Compound  Symmetry  Theory  Elastic stiffness c44 [GPa]  Poisson's ratio (Hill)  Polycrystalline longitudinal sound velocity [km s⁻¹]  Isotropic aggregate V_S [km s⁻¹]  θ_D from the mean sound velocity [K]
Sr2Li2MgO2Se2  I4/mmm, #139  MACE-MPA-0+D3(BJ) (machine-learned potential)  47.78  0.187  5.523  3.427  438.5